Computed values

We ran DFT-HSE06 on Sr on Ga's site in luzonite Ga3AlAs4 in P-43m (an ordered alloy, with the pure elements as reservoirs) (remark: a lower state may be missing; not checked against measurements) and found that its defect formation enthalpy with the Fermi energy at midgap is 1.15 eV, its most stable charge state with the Fermi level at midgap is -1 e, its formation energy at the VBM for charge state 0 is 1.54 eV and its formation energy at the VBM for charge state -1 is 1.98 eV.

When the Ta interstitial (Ta_i) in cubic La2O3 (atoms exchanged with reservoirs of the pure elements) is calculated with DFT-HSE06 (remark: a lower state may be missing; an unsure finite-size correction; a hybrid suits this metal reservoir poorly; not checked against measurements), the defect formation enthalpy with the Fermi energy at midgap is -0.81 eV, the most stable charge state with the Fermi level at midgap is 5 e and the formation energy at the VBM for charge state +5 is -13.17 eV.